Computed values

## layered hexagonal (held flat) AlN with Mg on 12.5% of the cation sites and Hf on 12.5% of the cation sites, with the dopants filling adjacent basal planes in turn, σ = 0, Al36Mg6Hf6N48 supercell
r2SCAN+rVV10 results
mean net Bader charge of Mg: 1.71 e
mean net Bader charge of Al: 2.52 e
mean net Bader charge of Hf: 2.34 e
mean net Bader charge of N: -2.39 e